Calculated properties

HSE06 predicts that In on the P site (InP) in InP (charge 0, spin 1, about C3v symmetry, nucleus: In with 3 P at 2.56 to 2.57 Å and 1 In at 2.65 Å, 2.65 Å from the atom with the most spin) has a ∫(ρ↑ − ρ↓) dV over the atom's Voronoi cell of 0.003 electrons, an atomic s spin population ρ$_s$ (PAW sphere) of -0.009 electrons, a PAW-sphere p spin population of the atom of -0.010 electrons and an integrated d spin density inside the atomic PAW sphere of 0.011 electrons.
HSE06 gives a complex of Zn replacing Ga and Zn replacing Ga (ZnGa–ZnGa) in GaN (charge 0, spin 1, about Cs symmetry, nucleus: Ga with 4 N at 1.93 to 1.95 Å, 1.93 Å from the atom with the most spin) (remark: probably depends on the cell's size) a ∫(ρ↑ − ρ↓) dV over the atom's Voronoi cell of -0.007 electrons, an atomic s spin population ρ$_s$ (PAW sphere) of -0.006 electrons, a PAW-sphere p spin population of the atom of -0.012 electrons and an integrated d spin density inside the atomic PAW sphere of 0.011 electrons.
HSE06 gives Al on Si's site next to F on C's site in 4H-SiC [P63mc] (4H polytype, charge +1, spin 1/2, on the hexagonal site of Si and the quasi-cubic site of C, about Cs symmetry, nucleus: Si with 3 C at 1.83 to 1.85 Å, with the most spin, mean of 2 alike) (remark: this charge is never the stable one) a ∫(ρ↑ − ρ↓) dV over the atom's Voronoi cell of 0.238 electrons, an atomic s spin population ρ$_s$ (PAW sphere) of 0.013 electrons, a PAW-sphere p spin population of the atom of 0.098 electrons and an integrated d spin density inside the atomic PAW sphere of 0.002 electrons.
PBEsol on HSE06 geometries predicts that a complex of a vacancy on the Ga sublattice and Si replacing Ga (VGa–SiGa) in GaP (charge 0, spin 1, about Cs symmetry, nucleus: P with 3 Ga at 2.33 to 2.35 Å, 3.59 Å from the atom with the most spin) has a ∫(ρ↑ − ρ↓) dV over the atom's Voronoi cell of 0.146 electrons.
r2SCAN on HSE06 geometries gives Bi replacing Si (BiSi) in sinoite (Si$_2$N$_2$O) (charge -2, spin 1/2, about C1 symmetry, nucleus: Bi with 1 O at 2.08 Å and 1 N at 2.24 Å, part of the defect and with the most spin) (remark: this charge is never the stable one) a ∫(ρ↑ − ρ↓) dV over the atom's Voronoi cell of 0.540 electrons.
HSE06 predicts that a W interstitial (W$_{\mathrm{i}}$) in GaAs (charge +1, spin 1/2, about C3v symmetry, nucleus: Ga with 4 As at 2.44 to 2.48 Å, 4.68 Å from the atom with the most spin, mean of 6 alike) has a ∫(ρ↑ − ρ↓) dV over the atom's Voronoi cell of 0.000 electrons, an atomic s spin population ρ$_s$ (PAW sphere) of -0.001 electrons, a PAW-sphere p spin population of the atom of -0.002 electrons and an integrated d spin density inside the atomic PAW sphere of 0.001 electrons.
DD-PBE0 on HSE06 geometries gives Fe on Hf's site in HfSiO4 [I41/amd] (charge -1, spin 5/2, about D2d symmetry, nucleus: Hf with 8 O at 2.06 to 2.28 Å, 3.56 Å from the atom with the most spin, mean of 4 alike) a ∫(ρ↑ − ρ↓) dV over the atom's Voronoi cell of 0.002 electrons.
DD-PBE0 on HSE06 geometries predicts that a complex of Hf replacing Y and F replacing O (HfY–FO) in cubic Y$_2$O$_3$ [Ia-3, #206] (charge -1, spin 1/2, on the Y site with 6 O at a mean 2.28 Å, about C1 symmetry, nucleus: Y with 5 O at 2.22 to 2.36 Å and 1 F at 2.32 Å, with the most spin) has a ∫(ρ↑ − ρ↓) dV over the atom's Voronoi cell of 0.203 electrons.
HSE06 predicts that a complex of a substitutional Sn atom and a substitutional Pt atom (SnSi–PtSi) in Si (charge +1, spin 1/2, about Cs symmetry, nucleus: Sn with 3 Si at 2.55 to 2.56 Å and 1 Pt at 2.59 Å, part of the defect, 3.92 Å from the atom with the most spin) has a ∫(ρ↑ − ρ↓) dV over the atom's Voronoi cell of 0.009 electrons, an atomic s spin population ρ$_s$ (PAW sphere) of -0.002 electrons, a PAW-sphere p spin population of the atom of -0.001 electrons, an integrated d spin density inside the atomic PAW sphere of 0.007 electrons and a f-orbital spin population in the atom's PAW sphere of 0.001 electrons.
r2SCAN on HSE06 geometries gives La on Hf's site next to Y on Hf's site in HfO2 [Pca21] (charge -1, spin 1/2, about C1 symmetry, nucleus: Hf with 7 O at 2.04 to 2.25 Å, 4.07 Å from the atom with the most spin) (remark: this charge is never the stable one; the electron may be partly the host's own) a ∫(ρ↑ − ρ↓) dV over the atom's Voronoi cell of 0.007 electrons.
PBEsol on HSE06 geometries predicts that a complex of Zr replacing La and Y replacing La (ZrLa–YLa) in hexagonal La$_2$O$_3$ [P-3m1, #164] (charge 0, spin 1/2, about Cs symmetry, nucleus: Zr with 5 O at 2.06 to 2.13 Å, part of the defect and with the most spin) (remark: this charge is never the stable one) has a ∫(ρ↑ − ρ↓) dV over the atom's Voronoi cell of 0.151 electrons.
r2SCAN on HSE06 geometries gives Ni replacing Zr (NiZr) in m-ZrO$_2$ (charge +1, spin 1/2, about C1 symmetry, nucleus: Zr with 7 O at 2.04 to 2.26 Å, 4.23 Å from the atom with the most spin) (remark: a lower, rearranged state exists) a ∫(ρ↑ − ρ↓) dV over the atom's Voronoi cell of 0.000 electrons.
PBEsol on HSE06 geometries predicts that Si on Ge's site next to Y on Ge's site in α-quartz GeO2 [P3121] (charge 0, spin 1/2, about C1 symmetry, nucleus: Si with 4 O at 1.58 to 1.64 Å, part of the defect, 3.66 Å from the atom with the most spin) (remark: a lower, rearranged state exists) has a ∫(ρ↑ − ρ↓) dV over the atom's Voronoi cell of 0.000 electrons.
r2SCAN on HSE06 geometries gives a substitutional Cd atom (CdC) in C [Fd-3m, #227] (charge +1, spin 3/2, about Td symmetry, nucleus: C with 4 C at 1.52 to 1.54 Å, 3.66 Å from the atom with the most spin, mean of 12 alike) a ∫(ρ↑ − ρ↓) dV over the atom's Voronoi cell of 0.011 electrons.
PBEsol on HSE06 geometries gives Sr on Hf's site next to Ta on Hf's site in HfZrO4 [Pc] (polar orthorhombic phase, Hf and Zr in alternate (001) planes, charge -2, spin 1/2, about C1 symmetry, nucleus: Sr with 8 O at 2.26 to 3.08 Å, part of the defect, 3.52 Å from the atom with the most spin) a ∫(ρ↑ − ρ↓) dV over the atom's Voronoi cell of 0.000 electrons.
r2SCAN on HSE06 geometries gives a complex of a substitutional N atom and a substitutional Al atom (NGe–AlGe) in Ge (at the measured lattice, charge -1, spin 1/2, about Cs symmetry, nucleus: Ge with 4 Ge at 2.45 Å, 6.2 Å from the atom with the most spin, mean of 2 alike) (remark: this charge is never the stable one) a ∫(ρ↑ − ρ↓) dV over the atom's Voronoi cell of 0.021 electrons.
PBEsol on HSE06 geometries gives Rh replacing Sn (RhSn) in cassiterite (SnO$_2$) (charge 0, spin 1/2, about D2h symmetry, nucleus: Sn with 6 O at 2.06 to 2.07 Å, 4.76 Å from the atom with the most spin, mean of 4 alike) a ∫(ρ↑ − ρ↓) dV over the atom's Voronoi cell of 0.000 electrons.
PBEsol on HSE06 geometries predicts that Ni on Si's site in zinc-blende SiGe [F-43m] (an ordered alloy, charge -2, spin 1, about C3v symmetry, nucleus: Ge with 1 Ni at 2.33 Å and 3 Si at 2.37 Å, 2.33 Å from the atom with the most spin) (remark: not a gapped ground state in this method) has a ∫(ρ↑ − ρ↓) dV over the atom's Voronoi cell of 0.090 electrons.
r2SCAN on HSE06 geometries predicts that W on Al's site in wurtzite AlN [P63mc] (charge -1, spin 2, about Cs symmetry, nucleus: Al with 4 N at 1.85 to 1.91 Å, 3.07 Å from the atom with the most spin) (remark: sensitive to the k-mesh) has a ∫(ρ↑ − ρ↓) dV over the atom's Voronoi cell of 0.013 electrons.
DD-PBE0 on HSE06 geometries predicts that P replacing Si (PSi) in zircon-type ZrSiO$_4$ (charge 0, spin 1/2, about Cs symmetry, nucleus: P with 4 O at 1.52 to 1.55 Å, part of the defect, 3.69 Å from the atom with the most spin) (remark: this charge is never the stable one) has a ∫(ρ↑ − ρ↓) dV over the atom's Voronoi cell of 0.008 electrons.
DD-PBE0 on HSE06 geometries gives Tc replacing Si (TcSi) in β-Si$_3$N$_4$ (charge -2, spin 1/2, about C1 symmetry, nucleus: Si with 4 N at 1.64 to 1.77 Å, 3.03 Å from the atom with the most spin) a ∫(ρ↑ − ρ↓) dV over the atom's Voronoi cell of 0.017 electrons.
PBEsol on HSE06 geometries gives Ir on In's site in bixbyite In2O3 [Ia-3] (charge +3, spin 3/2, on the In site with 6 O at a mean 2.18 Å, about S6 symmetry, nucleus: Ir with 6 O at 1.93 Å, part of the defect and with the most spin) a ∫(ρ↑ − ρ↓) dV over the atom's Voronoi cell of 1.351 electrons.